wurtzite GaN, Sb at the Ga position, neutral; HSE; minimum principal value of the onsite force-constant tensor Φii of the antimony atom 18.4 eV/Å²; intermediate principal value of the onsite force-constant tensor Φii of the antimony atom 18.9 eV/Å²; on-site IFC of Sb (stiffest axis) 18.9 eV/Å²
2H-AlN, Sb at the Al position, charge -2; r²SCAN; minimum principal value of the onsite force-constant tensor Φii of the antimony atom 14.6 eV/Å²; intermediate principal value of the onsite force-constant tensor Φii of the antimony atom 15.4 eV/Å²; on-site IFC of Sb (stiffest axis) 15.5 eV/Å²
α-Ga2O3, Sb at the Ga position, charge +2; GGA-PBEsol; minimum principal value of the onsite force-constant tensor Φii of the antimony atom 34.5 eV/Å²; intermediate principal value of the onsite force-constant tensor Φii of the antimony atom 38.8 eV/Å²; on-site IFC of Sb (stiffest axis) 38.8 eV/Å²
monoclinic ZrO2 in P2_1/c, #14, Sb at the Zr position, charge +1; r²SCAN; minimum principal value of the onsite force-constant tensor Φii of the antimony atom 26.0 eV/Å²; intermediate principal value of the onsite force-constant tensor Φii of the antimony atom 33.8 eV/Å²; on-site IFC of Sb (stiffest axis) 34.5 eV/Å²